| Formula | Symmetry | Case | Method | Remark | Result |
|---|---|---|---|---|---|
| ordered Sc0.125In0.125Ga0.5Al0.25N | I-4m2, No. 119 | - | PET-OMAD-S (machine-learned potential) | - | formation energy -0.84 eV per atom |
| Hg7S4Se3 | R3m, No. 160 | same cell size and shape as Cd7S4Se3 | PBEsol+D3(BJ) | - | calculated band gap 0.00 eV |
| Hf5NiSn3 | P63/mcm, No. 193 | - | DFT-PBE | - | net magnetic moment 0.00 μB per atom |
| Hf2GeSiO8 | I-4 | at 3 GPa | DFT-PBEsol | - | lattice constant a 4.763 Å; lattice constant c 10.35 Å; density 8.283 g/cm³; mean distance to the nearest neighbour 1.781 Å; shortest distance from Hf to its first shell of neighbours 2.084 Å; longest distance from Hf to its first shell of neighbours 2.261 Å |
| Zr3Ge3N8 | R3, No. 146 | - | SevenNet-l3i5 (machine-learned potential) | doubtful: it relaxed to a cell whose proportions differ from the given one's by over 8% | formation energy -0.63 eV per atom |
| Ru2CoPdSi8 | R3m, No. 160 | under 6 GPa | PET-OMat-S (machine-learned potential) | - | volume 14.3 Å³ per atom |
| NaInClI | P4/mmm, No. 123 | - | MACE-MPA-0 (machine-learned potential) | - | volume 36.4 Å³ per atom |
| Ga5AlAs6 | Cm, No. 8 | -0.8% [001] uniaxial strain | GFN1-xTB (tight binding) | - | volume 23.6 Å³ per atom |